compound, symmetry, system, method, result, measured
Cu3TaTe2S2, Cmm2, -, r2SCAN+rVV10, shear modulus 27 GPa; Young's modulus 67 GPa, -
HgGeTe, P3m1, -, r2SCAN+rVV10, volume 27.1 Å³/atom, -
Ta4GaSi, I422, (101) facet, r²SCAN, surface energy 2.70 J/m2, -
RbLiZn3O4, Cm, -, r²SCAN, volume 12.6 Å³/atom, -
W6Fe7 μ phase, -, -, r²SCAN, volume 13.2 Å³/atom, -
Ir5Pt4, I4/mmm, (301) surface, r²SCAN, surface energy 2.07 J/m2, -
CaHfF6, Fm-3m, -, r²SCAN, net moment 0.00 μB/atom, -
Ho2GeCl2, P-3m1, -, HSE06, volume 28.6 Å³/atom, -
Ca2Ti3O8, C2/m, -, r2SCAN+U, net moment 0.00 μB/atom, -
chalcopyrite cadmium germanium phosphide, I-42d, -, r²SCAN, energy of formation -0.17 eV/atom, "formation enthalpy -97.2 kJ/mol, or -0.252 eV/atom"
Tl2HgSnSe4, I-42m, -, r2SCAN+rVV10, density 7.76 g/cm³; energy above competing phases -14 meV/atom; cohesive energy 2.90 eV/atom, "density 7.7871 g/cm³ (tetragonal, X-ray density)"
strontium hydride bromide, P4/nmm, -, r2SCAN+rVV10, density 4.37 g/cm³; energy above competing phases -53 meV/atom; cohesive energy 3.55 eV/atom, "density 4.22 g/cm³ (PbClF type, 298 K)"
ZnBe2Te3, Cc, -, "r2SCAN+rVV10, from the elastic constants", longitudinal sound speed of a polycrystal 4.44 km/s; shear sound speed of a polycrystal 2.59 km/s; Debye temperature from the elastic constants 294 K, -
Mn2V3O8, P63mc, -, r2SCAN+rVV10, energy of formation -2.48 eV/atom, -
Bi2Sn3Se6, R-3m, -, HSE06, calculated least direct gap 0.43 eV; calculated band gap with spin-orbit coupling 0.05 eV, -
Pb2CoWO6, C2/m, -, r2SCAN+U, density 9.78 g/cm³; energy above competing phases 19 meV/atom, -
Ag2CdSnSeS3, Cm, -, r2SCAN+rVV10, shear modulus 13 GPa; Young's modulus 36 GPa, -
Al4SnSb2Se, I-42m, (102) facet, r2SCAN+rVV10, surface energy 0.75 J/m2, -
Cu2ZnSiTe2Se2, C2, -, r²SCAN, lattice thermal conductivity along a at 300 K by the Boltzmann equation in r2SCAN 5.55 W/(m K); lattice thermal conductivity along b at 300 K by the Boltzmann equation in r2SCAN 5.98 W/(m K); lattice thermal conductivity along c at 300 K by the Boltzmann equation in r2SCAN 6.04 W/(m K); free path beyond which half of the heat is carried at 300 K by the Boltzmann equation in r2SCAN 126.6 nm; mean lattice thermal conductivity with one isotope of each element at 300 K by the Boltzmann equation in r2SCAN 5.83 W/(m K); share of the heat-carrying phonons' scattering that is by four-phonon collisions at 300 K by the Boltzmann equation in r2SCAN 12.6 %, -
Lu3Au3Sb4, I-43d, "temperature: 600, doping: 19", r²SCAN, complexity factor with 10¹⁹ holes per cm³ at 600 K 5.1; peak power factor with holes at 600 K for 10 fs 50.6 μW/(cm K²); peak power factor with holes at 600 K for 10 fs along the best axis 50.6 μW/(cm K²); ratio of the best axis's peak power factor with holes at 600 K to the worst axis's at that doping 1.0, -
calcium indate, Fd-3m, -, r²SCAN, lattice thermal conductivity along a at 300 K by the Boltzmann equation in r2SCAN 14.68 W/(m K); lattice thermal conductivity along b at 300 K by the Boltzmann equation in r2SCAN 14.68 W/(m K); lattice thermal conductivity along c at 300 K by the Boltzmann equation in r2SCAN 14.68 W/(m K); free path beyond which half of the heat is carried at 300 K by the Boltzmann equation in r2SCAN 145.2 nm; mean lattice thermal conductivity with one isotope of each element at 300 K by the Boltzmann equation in r2SCAN 14.71 W/(m K); share of the heat-carrying phonons' scattering that is by four-phonon collisions at 300 K by the Boltzmann equation in r2SCAN 3.6 %, -
TiAlGe, I41/amd, -, r²SCAN, shear modulus 85 GPa; Young's modulus 205 GPa, -
Fe2Co2Ge, R-3m, -, "phonons alone in PBEsol, with the spins held in order, at 300 K", phonon-limited mean free path of electrons at 300 K 16.4 nm; phonon-limited resistivity at 300 K 7.59 μΩ cm, -
AgCuCdSiSe4, I-4, -, r²SCAN, "electronic permittivity 8.09; lowest optical vibration at Γ 35 cm⁻¹; highest vibration at Γ, with the longitudinal shift 414 cm⁻¹; polar coupling factor 1/ε∞ − 1/ε0 0.0337", -
Y2Ge3, Immm, -, r²SCAN, net moment 0.00 μB/atom, -
Na2MnS2, Ibam, -, r2SCAN+rVV10, volume 20.8 Å³/atom, -
LaPd4Te2, P42/mnm, -, "phonons alone in r2SCAN, at 300 K", mean free path of electrons at 300 K in r2SCAN 3.7 nm, -
ordered Mg0.2Zn0.8S, P3m1, -, "derived from AMSET without the carriers' screening of phonons (r2SCAN's bands fitted to HSE06's, with spin-orbit coupling), and from the phonons' Boltzmann equation (r2SCAN+rVV10)", peak figure of merit with electrons at 600 K for the lattice scaled from 300 K 0.0175, -
Sr2Sn3O8, C2/m, "temperature: 300, mass of: Sn, mass: 47.9", "Boltzmann equation in the hybrid HSE06, with Sn's mass set to 47.9", "share of the lattice thermal conductivity that is tunnelling between modes at 300 K by the Boltzmann equation in HSE06, with one element's mass changed 3.38 %; share of the heat-carrying phonons' scattering that is by four-phonon collisions at 300 K by the Boltzmann equation in HSE06, with one element's mass changed 3.4 %; free path beyond which half of the heat is carried at 300 K by the Boltzmann equation in HSE06, with one element's mass changed 62.0 nm; lattice thermal conductivity along a at 300 K by the Boltzmann equation in HSE06, with one element's mass changed 7.50 W/(m K); lattice thermal conductivity along b at 300 K by the Boltzmann equation in HSE06, with one element's mass changed 8.91 W/(m K); lattice thermal conductivity along c at 300 K by the Boltzmann equation in HSE06, with one element's mass changed 10.53 W/(m K)", -
AgZn2InTe4, I-42m, -, "an independent-particle absorption spectrum (r2SCAN, shifted to HSE06's gap)", calculated height of the onset of absorption above the band gap 0.07 eV; birefringence at 589 nm 0.032; refractive index at 589 nm 3.26, -
ordered Ba0.25Sr0.75O, Pm-3m, -, Boltzmann equation in r2SCAN, "share of the lattice thermal conductivity that is tunnelling between modes at 300 K by the Boltzmann equation in r2SCAN 8.00 %; ratio of the best direction's lattice thermal conductivity to the worst's at 300 K by the Boltzmann equation in r2SCAN 1.00; lattice thermal conductivity in its worst direction at 300 K by the Boltzmann equation in r2SCAN 4.01 W/(m K); mean width of the phonons, as a share of their frequency, at 300 K by the Boltzmann equation in r2SCAN 5.70 %; mean lattice thermal conductivity in r2SCAN at 300 K 4.01 W/(m K)", -
Nb6Si5, Ibam, (031) facet, r²SCAN, work function 4.02 eV, -